Calculated properties

At the DFT-PBE level, ScNbB2 [Pmc21] (remark: doubtful: it includes the strain energy of another functional's geometry) shows a formation energy per atom of -0.62 eV atom⁻¹.
At the TPSS level, Re2SSeTe2 [P3m1, no. 156] (remark: doubtful: it includes the strain energy of another functional's geometry) shows a formation energy per atom of 0.06 eV atom⁻¹.
At the DFT (LDA) level, Ta2Nb4C3 [Cm] (remark: doubtful: it includes the strain energy of another functional's geometry) shows a formation energy per atom of -0.56 eV atom⁻¹.
At the DFT-PBE level, NbHfN2 [P-6m2, no. 187] shows a formation energy per atom of -1.40 eV atom⁻¹.
According to MACE-MPA-0 (machine-learned potential), HfZr2VS8 [P-4m2] has a formation energy per atom of -1.09 eV atom⁻¹.
According to SCAN, WMoO6 [Pmma] (Pmma order with 67% unlike pairs) (remark: doubtful: it includes the strain energy of another functional's geometry) has a formation energy per atom of -2.17 eV atom⁻¹.
At the DFT-PBEsol level, RuCo [Pmm2, no. 25] shows a formation energy per atom of 0.14 eV atom⁻¹.
According to MACE-MPA-0 (machine-learned potential), Pb2SnHfO6 [R3m] has a formation energy per atom of -2.14 eV atom⁻¹.
According to PET-OMat-S+D3(BJ) (machine-learned potential), InTaCl8 [P2] has a formation energy per atom of -1.50 eV atom⁻¹.
At the PBE+U level, RhEu4Mg [F-43m, no. 216] shows a formation energy per atom of -0.21 eV atom⁻¹.
According to DFT-r2SCAN, Ta3ZrSi4 [Pmm2, no. 25] (remark: doubtful: it includes the strain energy of another functional's geometry) has a formation energy per atom of -0.27 eV atom⁻¹.
At the PBE+D3 level, P2Se3 [P21/c] shows a formation energy per atom of -0.04 eV atom⁻¹.